Relaxed structures from a DFT study of the reaction ZnEt2 → ZnEt* + Et* (dissociative adsorption) on bare wurtzite ZnO(10-10)

They can include metastable forms and reference structures, such as a clean host or a free molecule. Learned potentials proposed many of the starting structures, and made any amorphous part.

A slab (C4H10O64Zn65), relaxed in r2SCAN+rVV10 with the first 64 atoms held:
143
Lattice="12.9027 0 0 0 10.3924 0 0 0 27.5" pbc="T T F"
O 1.611 1.972 6
O 4.837 1.972 6
O 8.062 1.972 6
O 11.288 1.972 6
O 1.611 7.168 6
O 4.837 7.168 6
O 8.062 7.168 6
O 11.288 7.168 6
Zn 1.607 0.163 6.344
Zn 4.833 0.163 6.344
Zn 8.059 0.163 6.344
Zn 11.284 0.163 6.344
Zn 1.607 5.359 6.344
Zn 4.833 5.359 6.344
Zn 8.059 5.359 6.344
Zn 11.284 5.359 6.344
Zn 3.224 2.578 6.815
Zn 6.45 2.578 6.815
Zn 9.675 2.578 6.815
Zn 12.901 2.578 6.815
Zn 3.224 7.774 6.815
Zn 6.45 7.774 6.815
Zn 9.675 7.774 6.815
Zn 12.901 7.774 6.815
O 3.22 4.541 6.964
O 6.446 4.541 6.964
O 9.671 4.541 6.964
O 12.897 4.541 6.964
O 3.22 9.737 6.964
O 6.446 9.737 6.964
O 9.671 9.737 6.964
O 12.897 9.737 6.964
O 0.003 1.941 8.765
O 3.228 1.941 8.765
O 6.454 1.941 8.765
O 9.68 1.941 8.765
O 0.003 7.137 8.765
O 3.228 7.137 8.765
O 6.454 7.137 8.765
O 9.68 7.137 8.765
Zn -0.001 5.179 8.878
Zn 3.225 5.179 8.878
Zn 6.45 5.179 8.878
Zn 9.676 5.179 8.878
Zn -0.001 10.376 8.878
Zn 3.225 10.376 8.878
Zn 6.45 10.376 8.878
Zn 9.676 10.376 8.878
Zn 1.616 2.556 9.675
Zn 4.841 2.556 9.675
Zn 8.067 2.556 9.675
Zn 11.293 2.556 9.675
Zn 1.616 7.752 9.675
Zn 4.841 7.752 9.675
Zn 8.067 7.752 9.675
Zn 11.293 7.752 9.675
O 1.612 4.53 9.758
O 4.838 4.53 9.758
O 8.064 4.53 9.758
O 11.289 4.53 9.758
O 1.612 9.726 9.758
O 4.838 9.726 9.758
O 8.064 9.726 9.758
O 11.289 9.726 9.758
O 1.632 7.117 11.536
O 1.608 1.949 11.566
O 4.845 1.923 11.559
O 8.078 1.93 11.568
O 11.286 1.942 11.563
Zn 1.629 5.153 11.639
Zn 4.833 5.17 11.643
Zn 8.06 5.163 11.642
Zn 11.282 5.168 11.638
O 4.823 7.143 11.568
O 8.059 7.143 11.576
O 11.294 7.14 11.567
Zn 4.847 10.337 11.648
Zn 1.646 10.373 11.603
Zn 11.247 10.365 11.604
Zn 8.071 10.344 11.657
Zn 3.237 2.576 12.442
Zn 6.457 2.581 12.441
Zn 12.892 2.626 12.428
O 12.899 9.7 12.404
Zn 9.682 2.587 12.471
O 0 4.57 12.55
Zn 0.044 7.726 12.463
Zn 3.197 7.775 12.498
Zn 6.428 7.771 12.47
Zn 9.682 7.78 12.45
O 3.231 4.53 12.561
O 6.448 4.542 12.551
O 9.674 4.547 12.556
O 3.216 9.747 12.558
O 6.458 9.734 12.569
O 9.691 9.745 12.598
Zn 12.865 10.363 14.194
O 12.894 1.931 14.331
O 3.22 1.897 14.353
O 6.451 1.938 14.358
O 9.71 1.942 14.388
O 0.058 7.191 14.362
O 3.164 7.187 14.364
O 6.427 7.152 14.394
O 9.692 7.171 14.381
Zn 0.01 5.227 14.498
Zn 3.208 5.232 14.498
Zn 6.441 5.179 14.503
Zn 9.684 5.192 14.501
Zn 3.216 10.313 14.485
Zn 6.448 10.359 14.522
Zn 9.73 10.37 14.556
Zn 1.618 2.761 14.917
Zn 4.823 2.759 14.95
Zn 8.072 2.756 14.961
Zn 11.332 7.947 14.972
Zn 8.05 7.964 14.976
Zn 11.315 2.771 15.062
Zn 4.78 7.908 15.075
O 1.608 4.551 15.303
O 4.818 4.567 15.3
O 8.066 4.569 15.299
O 11.303 4.602 15.311
O 1.509 9.768 15.274
O 4.825 9.755 15.328
O 8.092 9.777 15.331
O 11.415 9.78 15.361
Zn 1.59 7.689 15.555
Zn 0.571 10.249 16.787
H 11.001 1.51 17.021
H 3.962 6.466 17.042
H 12.315 2.708 17.289
H 4.003 8.225 17.376
C 2 7.338 17.462
C 3.523 7.273 17.645
C 11.732 1.899 17.746
H 1.547 6.387 17.751
H 1.586 8.092 18.145
C 12.63 0.763 18.25
H 11.151 2.365 18.548
H 3.825 7.068 18.679
H 12.031 0.024 18.789
H 0.47 1.146 18.953

A slab (C4H10O64Zn65), relaxed in r2SCAN+rVV10 with the first 64 atoms held:
143
Lattice="12.9027 0 0 0 10.3924 0 0 0 27.5" pbc="T T F"
O 1.611 1.972 6
O 4.837 1.972 6
O 8.062 1.972 6
O 11.288 1.972 6
O 1.611 7.168 6
O 4.837 7.168 6
O 8.062 7.168 6
O 11.288 7.168 6
Zn 1.607 0.163 6.344
Zn 4.833 0.163 6.344
Zn 8.059 0.163 6.344
Zn 11.284 0.163 6.344
Zn 1.607 5.359 6.344
Zn 4.833 5.359 6.344
Zn 8.059 5.359 6.344
Zn 11.284 5.359 6.344
Zn 3.224 2.578 6.815
Zn 6.45 2.578 6.815
Zn 9.676 2.578 6.815
Zn 12.901 2.578 6.815
Zn 3.224 7.774 6.815
Zn 6.45 7.774 6.815
Zn 9.676 7.774 6.815
Zn 12.901 7.774 6.815
O 3.22 4.541 6.964
O 6.446 4.541 6.964
O 9.672 4.541 6.964
O 12.897 4.541 6.964
O 3.22 9.737 6.964
O 6.446 9.737 6.964
O 9.672 9.737 6.964
O 12.897 9.737 6.964
O 0.003 1.941 8.765
O 3.228 1.941 8.765
O 6.454 1.941 8.765
O 9.68 1.941 8.765
O 0.003 7.137 8.765
O 3.228 7.137 8.765
O 6.454 7.137 8.765
O 9.68 7.137 8.765
Zn -0.001 5.179 8.878
Zn 3.225 5.179 8.878
Zn 6.45 5.179 8.878
Zn 9.676 5.179 8.878
Zn -0.001 10.376 8.878
Zn 3.225 10.376 8.878
Zn 6.45 10.376 8.878
Zn 9.676 10.376 8.878
Zn 1.616 2.556 9.675
Zn 4.841 2.556 9.675
Zn 8.067 2.556 9.675
Zn 11.293 2.556 9.675
Zn 1.616 7.752 9.675
Zn 4.841 7.752 9.675
Zn 8.067 7.752 9.675
Zn 11.293 7.752 9.675
O 1.612 4.53 9.758
O 4.838 4.53 9.758
O 8.064 4.53 9.758
O 11.289 4.53 9.758
O 1.612 9.726 9.758
O 4.838 9.726 9.758
O 8.064 9.726 9.758
O 11.289 9.726 9.758
O 11.311 7.117 11.535
O 1.619 1.922 11.559
O 4.851 1.929 11.568
O 8.06 1.943 11.564
O 11.285 1.95 11.567
Zn 1.607 5.17 11.643
Zn 4.833 5.163 11.642
Zn 8.058 5.168 11.638
Zn 11.308 5.152 11.639
O 1.597 7.143 11.568
O 4.832 7.143 11.576
O 8.069 7.14 11.568
Zn 8.02 10.366 11.603
Zn 11.326 10.374 11.601
Zn 1.618 10.335 11.651
Zn 4.843 10.343 11.657
Zn 0.012 2.574 12.444
Zn 3.23 2.581 12.441
Zn 9.667 2.628 12.425
Zn 6.456 7.779 12.449
O 9.674 9.698 12.397
Zn 6.455 2.589 12.468
Zn 9.723 7.724 12.462
Zn 3.202 7.77 12.472
Zn 12.874 7.776 12.498
O 0.006 4.528 12.56
O 3.222 4.541 12.552
O 6.448 4.548 12.556
O 9.678 4.571 12.551
O 3.232 9.733 12.571
O 6.465 9.744 12.597
O 12.89 9.749 12.564
Zn 9.651 10.365 14.182
O 9.668 1.931 14.329
O 3.225 1.937 14.358
O 6.484 1.942 14.384
O 12.895 1.894 14.354
O 3.202 7.151 14.397
O 6.464 7.172 14.38
O 9.742 7.193 14.363
O 12.844 7.188 14.361
Zn 3.216 5.179 14.505
Zn 6.457 5.192 14.501
Zn 9.69 5.229 14.5
Zn 12.887 5.234 14.496
Zn 12.883 10.309 14.499
Zn 3.219 10.358 14.524
Zn 6.505 10.371 14.551
Zn 1.596 2.756 14.95
Zn 11.296 2.762 14.917
Zn 4.846 2.755 14.959
Zn 8.108 7.943 14.963
Zn 4.823 7.967 14.977
Zn 8.088 2.774 15.056
Zn 1.555 7.907 15.081
O 1.593 4.564 15.3
O 4.841 4.568 15.301
O 8.078 4.603 15.309
O 11.287 4.551 15.302
O 1.597 9.755 15.331
O 4.868 9.781 15.331
O 11.174 9.769 15.292
O 8.195 9.779 15.353
Zn 11.273 7.693 15.563
Zn 10.165 10.246 16.772
H 7.661 1.457 17.045
H 0.748 6.402 17.002
H 8.951 2.679 17.318
H 0.812 8.159 17.358
C 11.703 7.294 17.455
C 0.324 7.207 17.618
H 11.244 6.34 17.725
C 8.389 1.85 17.769
H 11.304 8.039 18.155
C 9.319 0.733 18.255
H 7.807 2.296 18.581
H 0.635 6.987 18.647
H 8.747 10.366 18.794
H 10.064 1.128 18.95
